Simulation summary

crystal, space group, system, theory, remark, result
amorphous InGaZnO4 (cooled at 270 K/ps), -, "Ga atom (bonded to 4 O; 2.96 Å from the defect) at interstitial H (charge -1; as a hydroxyl; nearest metals Ga at 2.5 Å, Ga at 2.6 Å, Zn at 2.6 Å, Ga at 2.8 Å and Zn at 2.9 Å)", HSE06 on r2SCAN geometries, "such values missed their lab check; a learned potential made the glass; it may ionize in a larger cell; metals trap two of the electrons, and in HSE06 such forms are almost never as stable as charge +1", quadrupole coupling C_Q of ⁷¹Ga 17.2 MHz
zinc-blende InP, F-43m, "Sb on In's site, charge +2", HSE06, -, distance from Sb to P (the 4 nearest P) 2.52 Å; stretching force constant between Sb and P (the 4 nearest P) 6.3 eV/Å²
beta-Ga2O3, -, "Ta_Ga, Ga_oct site, charge state +2, n_def = 1 × 10²⁰ cm⁻³, scattering by free carriers not included, isotropic average", PBEsol (partly with r2SCAN force constants) + T-matrix and Boltzmann transport, the same calculation in r2SCAN missed its lab check on dopants that give free carriers; the defect's scattering is probably a little low, lattice thermal conductivity at 200 K 18.2 W/(m K); lattice thermal conductivity at 400 K 9.61 W/(m K); lattice thermal conductivity at 600 K 6.68 W/(m K)
(101)-oriented alpha-cristobalite SiO2 with a silanol number of 4.9 OH/nm2 (all single silanols), -, "reaction O-AlMe2* + NH2 → O-AlMe(CH2)* + NH3 (hydrogen abstraction by a radical; following O-H* + AlMe3 → O-AlMe2* + CH4; the grafted Al is bonded to one O and one OH of the surface), slab area 1.63 nm² per cell", transition-state theory on HSE06-D3(BJ)//r2SCAN+rVV10, not checked against measurements; depends by tenths of an eV on whether the radical is hydrogen-bonded; depends on whether the radical takes a hydrogen bond, "log10 of the rate of crossing the barrier in s⁻¹ (from the gas at 1 Torr, per free site, 100 °C) 3.8; log10 of the rate of crossing the barrier in s⁻¹ (from the gas at 1 Torr, per free site, 200 °C) 3.5; log10 of the rate of crossing the barrier in s⁻¹ (from the gas at 1 Torr, per free site, 300 °C) 3.3; log10 of the rate of crossing the barrier in s⁻¹ (from the gas at 1 Torr, per free site, 400 °C) 3.2; log10 of the rate constant of crossing the barrier in s⁻¹ (from the adsorbed state, 100 °C) 10.3; log10 of the rate constant of crossing the barrier in s⁻¹ (from the adsorbed state, 200 °C) 10.6"
bare TiN(100), -, "reaction [C2H3O2]* + MoOCl4 → Cl* + [C2H3O2]MoOCl3* at a full inhibitor layer of acetic acid (bound by AcOH → C2H3O2* + ½ H2; 5.6 per nm²), 1.78 nm² cell, gas at 10 Pa", transition-state theory on optB88-vdW//r2SCAN+rVV10, not checked against measurements; an unconfirmed saddle; each molecule is taken to wait as the bound ion; with estimated vibrations, log10 of the reverse rate constant in s⁻¹ (400 °C) 0.3
anatase TiO2, -, "(001) film strained 50% of the way to the lattice of SrRuO3, space group I41/amd, the ideal anatase cell's axes a ≤ b, single domain at 0 K and fixed strain", r2SCAN+rVV10 with PBEsol's Born charges and ε∞, this method missed its lab check, mean static permittivity 75.8; static permittivity normal to the film 26.8; static permittivity along a 100; static permittivity along b 100; static permittivity along c 26.8
gas-phase dissociative ionization e⁻ + BMe2(OAc) → BMe(OAc)⁺ + CH3 + 2 e⁻, -, -, CCSD(T)//ωB97X-D3(BJ), not checked against measurements, thermochemical threshold energy at 0 K 10.05 eV
clean molybdenum (110) surface, -, "reaction Ru(EtCp)(NC4H4) → C11H12NRu* + H* (by C-H scission; Ru(EtCp)(NC4H4) = (ethylcyclopentadienyl)(pyrrolyl)ruthenium), 1.12 nm² supercell, gas pressure 10 Pa", transition-state theory on r2SCAN+rVV10, this method missed its lab check on sticking probabilities; with estimated vibrations, log10 of the reverse rate constant in s⁻¹ (250 °C) 1.1; log10 of the reaction probability per collision (250 °C) 0.0
5-layer stack of WS2 in AbA BcB CbC AcA CaC stacking, -, "bottom-up stacking notation, uppercase anions", rev-vdW-DF2, not checked against measurements, spacing between the facing atomic planes of layers 1 and 2 (from the bottom) 3.051 Å; spacing between the facing atomic planes of layers 2 and 3 (from the bottom) 3.055 Å; spacing between the facing atomic planes of layers 3 and 4 (from the bottom) 3.050 Å; spacing between the facing atomic planes of layers 4 and 5 (from the bottom) 3.056 Å
GaAs, F-43m, "Sb on Ga's site at the coherent twin boundary on (111), a rotation twin, charge 0", r2SCAN (VASP), -, relaxation volume (far from the fault) 21.3 Å³
intermediate in the aqueous oxidation of the Si-Si bond of Si(SiH3)2(OH)-SiH3 (a cluster model of silicon) by H2O2 with F⁻, -, "3 further explicit waters, etchant at 1 mol/L, its parts already together, multistep oxidation; at this point: with the bond whole", ωB97M-V/SMD//B3LYP-D4, -, Si-Si Wiberg bond order (bond to the leaving group) 0.92; intrinsic atomic orbital charge on the central Si 0.45 e; intrinsic atomic orbital charge on the leaving Si 0.51 e
non-crystalline Al2O3 carrying 7.2 OH per nm² of surface, -, "N atom (bonded to 2 C and Si, and to Al of the surface) of intact adsorbed SiH3(NEt2), coverage = 0.90/nm2", r2SCAN on r2SCAN+rVV10 geometries, "one small patch, and a learned potential made the glass; the surface is metastable, as it has a lower form", "Bader charge of N (ground state) -1.54 e; Bader charge of N (with the core hole, counting its charge) -1.35 e; adsorbate's gain of Bader electrons with the core hole (which overstates the charge transfer) 0.12"
"one Ta atom on substrate-free monolayer 1H-MoS2 with a Mo-centred vacancy complex that includes all six S neighbours, three from each face", -, -, rev-vdW-DF2 on r2SCAN+rVV10 geometries, not checked against measurements; the empty opening is metastable; leaving the opening costs more, barrier to pass through the sheet from where it lands 0.78 eV
In2O3 in the amorphous phase, -, "O atom (bonded to 4 In; 2.99 Å from the defect) at an O vacancy (charge 0; the missing O was bonded to 3 In; nearest metals In at 1.7 Å, In at 2.0 Å, In at 2.6 Å, In at 3.8 Å and In at 3.8 Å)", r²SCAN, not checked against measurements; a learned potential made the glass; it may ionize in a larger cell; with the core hole its sign may differ, initial-state O 1s binding-energy shift (relative to its element's mean in the defect-free film) 0.70 eV; initial-state O 1s binding-energy shift (relative to the same atom without the defect) 0.04 eV
first-order saddle point along the gas-phase oxidative-addition pathway from RhCl(PF3) + CH3CH2I to Rh(C2H5)ClI(PF3), -, on the singlet potential energy surface, ωB97X-D3(BJ), -, magnitude of the imaginary frequency 302 cm-1; Rh-C distance (additional bond between the two reactants) 2.49 Å; Rh-C Mayer bond order (additional bond between the two reactants) 0.16; Rh-H distance (additional bond between the two reactants) 2.00 Å; Rh-H Mayer bond order (additional bond between the two reactants) 0.13; total Hirshfeld charge on the first reactant's atoms -0.20 e
gas-phase reaction MoOCl4 + Si(OCH3)(OSiH3)3 → MoO(CH3O)Cl3 + SiCl(OSiH3)3, -, second reactant: a molecular model of a methoxy group; surface modeled: silica, PW6B95-D3(BJ)//ωB97X-D3(BJ), not checked against measurements, "activation enthalpy at 298 K (from separated reactants, singlet path) 33.8 kJ/mol"
the gas-phase reaction Cu(hfac)2(py) → Cu(hfac)2 + pyridine, -, "hfac: hexafluoroacetylacetonato, py: pyridine", a collision-limit estimate on PBE0-D3(BJ), not checked against measurements, log10 of an upper bound on the high-pressure rate constant in s⁻¹ (200 °C) 10.0; log10 of an upper bound on the high-pressure rate constant in s⁻¹ (300 °C) 11.5; log10 of an upper bound on the high-pressure rate constant in s⁻¹ (400 °C) 12.4
gaseous AlMeCl2, -, name: dichloro(methyl)aluminium, ωB97X-D3(BJ), -, Al-C distance 1.928 Å; Al-Cl distance (center to ligand) 2.088 Å; smallest C-Al-Cl angle 121 degrees; largest C-Al-Cl angle 122 degrees; Cl-Al-Cl angle 116 degrees
antiperovskite La3AlN, Pm-3m, structure optimized with r2SCAN, LAK + Boltzmann transport with a constant relaxation time, "the same calculation in r2SCAN missed its lab check on Hall coefficients for a constant mean free path; without dispersion, so weakly bound layers or chains may lie too far apart", ordinary weak-field Hall coefficient at 295 K (negative if electron-like) -5.37 ×10⁻¹⁰ m³/C
Cu, Fm-3m, "cleavage through a sheet of Zn on Cu sites in the (111) plane, 4.52 Zn per nm² or 1 per 4 primitive cells of the plane, neutral cell, cut between atomic planes 2.06 Å apart", PBEsol on rescaled r2SCAN geometries, not checked against measurements, "change in the rigid work of separation per Zn atom (from the pure crystal's) -0.25 eV; peak traction (in rigid separation, estimated at r2SCAN's peak opening) 22.2 GPa; relative change in the peak traction (from the pure crystal's, estimated at r2SCAN's peak opening) -6.2 %"
rock salt-type Al0.83Sc0.17N:Lu (16.7% of cations), -, "cell and ions relaxed to zero stress, single Al32Sc8Lu8N48 SQS cell", r2SCAN+rVV10, this method missed its lab check, energy relative to the wurtzite phase 167.5 meV per formula unit
Al substituting for Sc at the Σ5 (310)[001] symmetric tilt grain boundary in L12 Al3Sc, -, 0.95 solute atoms per nm², r²SCAN, -, "shortest Al-Al distance 2.84 Å; shortest Al-Sc distance 3.15 Å; expansion normal to the boundary, relative to the clean one -0.05 Å"
isolated system of one neutral magnesium atom and one neutral rubidium atom, -, "lowest electronic state found, relative to the separated-atom limit", scalar-relativistic ωB97M-V, not checked against measurements, interaction energy (3 Å apart) 0.504 eV; interaction energy (3.25 Å apart) 0.223 eV; interaction energy (3.5 Å apart) 0.070 eV
an intermediate of the gas-phase reaction Si(CH3)3(N(CH3)2) + Si(NH2)4 → Si(CH3)3(NH2) + Si(NH2)3(N(CH3)2), -, "singlet, with both the old and the new bonds; second reactant: a molecular model of an amino group; surface modeled: silicon nitride", r2SCAN-D4//ωB97X-D3(BJ), not checked against measurements, enthalpy at 298 K relative to the separated reactants 99.7 kJ/mol
Si–N bond-breaking reaction between H2SO4 and Si(NH2)3-NH2 (silicon nitride in the cluster approximation) under aqueous conditions, -, "3 extra explicit H2O, [preassociated etchant] = 1 M, associative mechanism", r2SCAN-D4/SMD//B3LYP-D4, this method missed its lab check, "Gibbs energy of the reactant complex relative to the separated reactants (25 °C) -52.8 kJ/mol; Gibbs energy of the first transition state relative to the separated reactants (Si-O forms, 25 °C) -33.6 kJ/mol; Gibbs energy of the intermediate relative to the separated reactants (adduct, 25 °C) -104.9 kJ/mol; Gibbs energy of the second transition state relative to the separated reactants (Si-N breaks, 25 °C) -62.6 kJ/mol; Gibbs energy of the product complex relative to the separated reactants (25 °C) -149.2 kJ/mol"
amorphous In-Ga-Zn-O (In:Ga:Zn = 10:1:1), -, "O atom (bonded to 2 In and 1 Ga; 2.96 Å from the defect) at interstitial H (charge +1; as a hydroxyl; nearest metals In at 2.6 Å, In at 2.6 Å, Ga at 2.7 Å, In at 3.1 Å and Zn at 3.2 Å)", LAK on r2SCAN geometries, such values missed their lab check; a learned potential made the glass, quadrupole coupling C_Q of ¹⁷O 4.84 MHz
Ru substituting for Rh at the Σ3 (111)[1-10] symmetric tilt grain boundary in RhAl with the CsCl structure, -, "substitutional at the most compressed Rh site, one solute per 0.61 nm²", r²SCAN, not checked against measurements, segregation energy from a substitutional site in bulk RhAl (negative if bound) 0.32 eV
the gas-phase reaction Fe(CO)4(PH3) → Fe(CO)3(PH3) + CO, -, -, ωB97M(2)//PBE0-D3(BJ), this method missed its lab check; far from the other functionals; a ground state's spin is unsure, bond dissociation enthalpy at 298 K 272.9 kJ/mol
surface reaction SiCl3I* → SiCl2I* + Cl* on the Si-terminated IrSi(011) surface (axes b < a < c), -, -, RPBE//rev-vdW-DF2, not checked against measurements, reaction energy (each species adsorbed separately) -1.49 eV
dissociation of adsorbed CHNH into adsorbed CH and NH on Ni/Si-terminated NiSi(010) (lattice parameters b < a < c), -, -, rev-vdW-DF2, -, C-N distance in the transition state (breaking bond) 2.16 Å; magnitude of the transition state's imaginary frequency (rigid slab) 307 cm-1; net Bader charge on the adsorbate in the transition state -1.97 e; zero-point correction to the forward barrier -0.10 eV
HfSiO4 glass, -, "reaction Si-O + H2O → Si-OH + H-O of one molecule with one Si-O bond, at one 1.61 Å bond picked as typical, with the attacked Si bonded to 4 O, and the leaving O to 1 Si and 2 Hf at angles of 96° and 159° to the bond, in the product", r2SCAN+rVV10, a learned potential made the glass; other bonds change too; the attacked bond doesn't fully break, Bader charge of the attacked Si 3.24 e; Bader charge of the leaving O -1.44 e; Bader charge of the molecule's O -1.37 e; Bader charge of the transferred H 0.66 e
α-BeO, -, Si_Be, DD-RSH-CAM, -, "distance from the Si atom to its nearest neighbour, O (charge -4) 1.80 Å; displacement of the Si atom from the lattice site (charge -4) 0.49 Å"